## reactant complex of the gas-phase abstraction Ni(EtCp)2 + CH3 → Ni(cyclo[C(CH2CH2)CHCHCHCH])(EtCp) + CH4, doublet state
ωB97M-V//ωB97X-D3(BJ) results
remark: not checked against measurements
H(298 K) − ΣH(free reactants, 298 K): -25.7 kJ/mol

## intermediate of the gas-phase ligand exchange Cu(P(CH3)3)Cp + AlCl3 → Cu(P(CH3)3)Cl + AlCpCl2, singlet spin state, old bonds retained alongside the new
r2SCAN-D4//ωB97X-D3(BJ) results
remark: not checked against measurements
H(298 K) − ΣH(free reactants, 298 K): -131.8 kJ/mol

## complex between the products MoOBr2 and Si(O)(NH2)3 of the gas-phase reaction of MoO2Br2 with Si(NH2)3, doublet; second reactant: a molecular model of a K centre, which is a threefold Si with an unpaired electron; surface modeled: silicon nitride
PW6B95-D3(BJ)//ωB97X-D3(BJ) results
remark: not checked against measurements
H(298 K) − ΣH(free reactants, 298 K): -363.9 kJ/mol

## reactant complex of the gas-phase protolysis Co(tmeda)Cl2 + H2O2 → Co(tmeda)(OOH)Cl + HCl, quartet; tmeda: tetramethylethylenediamine
ωB97M-V//ωB97X-D3(BJ) results
remark: not checked against measurements
H(298 K) − ΣH(free reactants, 298 K): -66.3 kJ/mol

## precursor complex in the gas-phase ligand metathesis of HfHI3 with BH3 giving HfH2I2 and BH2I, spin multiplicity 1
r2SCAN-D4//ωB97X-D3(BJ) results
remark: not checked against measurements
H(298 K) − ΣH(free reactants, 298 K): -233.4 kJ/mol

## pre-reaction complex of the gas-phase abstraction Mo(N(CH3)2)4 + CH3 → Mo(CH3NCH2)(N(CH3)2)3 + CH4, doublet state
ωB97M-V//ωB97X-D3(BJ) results
remark: not checked against measurements
H(298 K) − ΣH(free reactants, 298 K): -99.6 kJ/mol

## reactant complex of the gas-phase abstraction Ru(chd)(CO)3 + Br → Ru(cyclo[CH2CHCHCHCHCH])(CO)3 + HBr, doublet; chd: 1,3-cyclohexadiene
PW6B95-D3(BJ)//ωB97X-D3(BJ) (ωB97X-V for some structures) results
remark: not checked against measurements
H(298 K) − ΣH(free reactants, 298 K): -94.8 kJ/mol

## pre-reaction complex of the gas-phase protolysis TiCl4 + CH3SH → Ti(CH3S)Cl3 + HCl, spin multiplicity 1
PW6B95-D3(BJ)//ωB97X-D3(BJ) results
remark: not checked against measurements
H(298 K) − ΣH(free reactants, 298 K): -33.6 kJ/mol

## intermediate of the gas-phase ligand exchange Rh(C2H4)2(acac) + SiH3N(CH3)2 → Rh(N(CH3)2)(C2H4)2 + SiH3OC(CH3)(CHC(CH3)(O)), singlet, with both the old and the new bonds; acac: acetylacetonate
r2SCAN-D4//ωB97X-D3(BJ) results
remark: not checked against measurements
H(298 K) − ΣH(free reactants, 298 K): 34.0 kJ/mol

## intermediate of the gas-phase oxygen transfer Ir(CH2CHCH2)(CO)3 + N2O → IrO(CH2CHCH2)(CO)3 + N2, singlet, in which the incoming O or N is bound to a CO's carbon
PW6B95-D3(BJ)//ωB97X-D3(BJ) results
remark: not checked against measurements
H(298 K) − ΣH(free reactants, 298 K): -212.3 kJ/mol

## complex of SiH3Br with AlH2Br formed when SiH2Br2 and AlH3 exchange ligands in the gas phase, spin multiplicity 1
PW6B95-D3(BJ)//ωB97X-D3(BJ) results
remark: not checked against measurements
H(298 K) − ΣH(free reactants, 298 K): -115.3 kJ/mol

## product complex of the gas-phase silylation Sc(Me-amd)3 + SiH4 → Sc(Me-amd)2(SiH3) + HMe-amd, singlet; HMe-amd: N,N'-dimethylacetamidine, Me-amd: N,N'-dimethylacetamidinate
PW6B95-D3(BJ)//ωB97X-D3(BJ) results
remark: not checked against measurements
H(298 K) − ΣH(free reactants, 298 K): 57.6 kJ/mol

## product adduct of the vapor-phase abstraction step ReF6 + CH3 → ReF5 + CH3F, spin multiplicity 3
ωB97M-V//ωB97X-D3(BJ) (ωB97X-V for some structures) results
remark: not checked against measurements; strong spin-orbit coupling is left out
H(298 K) − ΣH(free reactants, 298 K): -176.1 kJ/mol

## intermediate of the gas-phase ligand exchange VOCl3 + Al(N(CH3)2)3 → VO(N(CH3)2)Cl2 + Al(N(CH3)2)2Cl, singlet spin state, old bonds retained alongside the new
PW6B95-D3(BJ)//ωB97X-D3(BJ) results
remark: not checked against measurements
H(298 K) − ΣH(free reactants, 298 K): -132.5 kJ/mol

## pre-reaction complex of the gas-phase protolysis MoBr4 + N2H4 → Mo(NH2NH)Br3 + HBr, spin multiplicity 3
r2SCAN-D4//ωB97X-D3(BJ) results
remark: not checked against measurements
H(298 K) − ΣH(free reactants, 298 K): -110.1 kJ/mol

## intermediate of the gas-phase protolysis Pt(CH3)3Cp + HBr → Pt(CH3)2CpBr + CH4, total spin 0, its only reacting bonds being the reactant-side Pt-C and the product-side H-C
PW6B95-D3(BJ)//ωB97X-D3(BJ) results
remark: not checked against measurements
H(298 K) − ΣH(free reactants, 298 K): 93.6 kJ/mol

## reactant complex of the gas-phase ligand exchange Co(Me-amd)2 + Zn(C2H5)2 → Co(Me-amd)(C2H5) + Zn(Me-amd)(C2H5), quartet; Me-amd: N,N'-dimethylacetamidinate
r2SCAN-D4//ωB97X-D3(BJ) results
remark: not checked against measurements
H(298 K) − ΣH(free reactants, 298 K): -59.3 kJ/mol

## product complex (PC) for the silylation InF3(g) + SiH2Cl2(g) → In(SiHCl2)F2(g) + HF(g), spin multiplicity 1
ωB97M-V//ωB97X-D3(BJ) results
remark: not checked against measurements
H(298 K) − ΣH(free reactants, 298 K): -62.4 kJ/mol

## the reactant complex of the gas-phase protolysis RhCl3 + CH3CH2OH → Rh(CH3CH2O)Cl2 + HCl, singlet
r2SCAN-D4//ωB97X-D3(BJ) results
remark: not checked against measurements; a ground state's spin is unsure
H(298 K) − ΣH(free reactants, 298 K): -107.8 kJ/mol

## the reactant complex of the gas-phase abstraction W((CH3)3CN)2(N(CH3)2)2 + CH3 → W(CH3C(CH2)(CH3)N)((CH3)3CN)(N(CH3)2)2 + CH4, doublet
PW6B95-D3(BJ)//ωB97X-D3(BJ) results
remark: not checked against measurements
H(298 K) − ΣH(free reactants, 298 K): -10.5 kJ/mol

## product-side complex of the vapor-phase ligand exchange YCl3 + Al(N(CH3)2)3 → Y(N(CH3)2)Cl2 + Al(N(CH3)2)2Cl, spin multiplicity 1
PBE0-D3(BJ)//ωB97X-D3(BJ) results
remark: not checked against measurements
H(298 K) − ΣH(free reactants, 298 K): -233.4 kJ/mol

## entrance-channel complex of the gas-phase Pt(CH3)2(CO) + SiH2Cl2 → Pt(SiH2Cl)(CH3)2Cl(CO) oxidative addition, spin multiplicity 1
PBE0-D3(BJ)//ωB97X-D3(BJ) results
remark: not checked against measurements
H(298 K) − ΣH(free reactants, 298 K): -92.8 kJ/mol

## an intermediate of the gas-phase ligand exchange MoOF4 + Al(N(CH3)2)3 → MoO(N(CH3)2)F3 + Al(N(CH3)2)2F, singlet, with both the old and the new bonds
ωB97M-V//ωB97X-D3(BJ) results
remark: not checked against measurements
H(298 K) − ΣH(free reactants, 298 K): -182.5 kJ/mol

## intermediate in the gas-phase ligand-exchange reaction PtF6 + BCl3 → PtClF5 + BCl2F, triplet, whose only reacting bonds are the old Pt-F and the new B-F
r2SCAN-D4//ωB97X-D3(BJ) results
remark: not checked against measurements; strong spin-orbit coupling is left out
H(298 K) − ΣH(free reactants, 298 K): -31.7 kJ/mol

## product complex of the gas-phase ligand exchange Ni(dmap)2 + SiH(CH3)3 → NiH(dmap) + Si(CH3)3(OCH(CH2N(CH3)2)(CH3)), singlet; dmap: 1-dimethylamino-2-propoxide
PBE0-D3(BJ)//ωB97X-D3(BJ) results
remark: not checked against measurements
H(298 K) − ΣH(free reactants, 298 K): -36.4 kJ/mol

## reactant complex of the gas-phase abstraction Rh(MeCp)(chd) + CH3 → Rh(cyclo[CH2CHCHCHCHCH])(MeCp) + CH4, doublet; chd: 1,3-cyclohexadiene
r2SCAN-D4//ωB97X-D3(BJ) results
remark: not checked against measurements
H(298 K) − ΣH(free reactants, 298 K): -24.6 kJ/mol

## intermediate in the gas-phase ligand-exchange reaction MoF5 + AlI3 → MoF4I + AlFI2, doublet, old and new bonds both present
PBE0-D3(BJ)//ωB97X-D3(BJ) results
remark: not checked against measurements
H(298 K) − ΣH(free reactants, 298 K): -134.3 kJ/mol

## the reactant complex of the gas-phase abstraction SiH3N(CH3)2 + Br → SiH2N(CH3)2 + HBr, doublet
PW6B95-D3(BJ)//ωB97X-D3(BJ) results
remark: not checked against measurements
H(298 K) − ΣH(free reactants, 298 K): -61.6 kJ/mol

## complex of Ti(CH3)3Br with Al(CH3)2Br formed when Ti(CH3)2Br2 and Al(CH3)3 exchange ligands in the gas phase, spin multiplicity 1
ωB97M-V//ωB97X-D3(BJ) results
remark: not checked against measurements
H(298 K) − ΣH(free reactants, 298 K): -55.3 kJ/mol

## the reactant complex of the gas-phase oxidative addition Pt(CH3)2(CO) + Cl2 → Pt(CH3)2Cl2(CO), singlet
PBE0-D3(BJ)//ωB97X-D3(BJ) results
remark: not checked against measurements
H(298 K) − ΣH(free reactants, 298 K): -46.5 kJ/mol

## the product complex of the gas-phase ligand exchange SiCl3CH3 + Al(CH3)3 → SiCl2(CH3)2 + Al(CH3)2Cl, singlet
ωB97M-V//ωB97X-D3(BJ) results
remark: not checked against measurements
H(298 K) − ΣH(free reactants, 298 K): -130.8 kJ/mol

## reactant complex of the gas-phase protolysis Cu(acac)2 + H2O2 → Cu(acac)(OOH) + Hacac, doublet; Hacac: acetylacetone (enol), acac: acetylacetonate
PBE0-D3(BJ)//ωB97X-D3(BJ) results
remark: not checked against measurements
H(298 K) − ΣH(free reactants, 298 K): -39.6 kJ/mol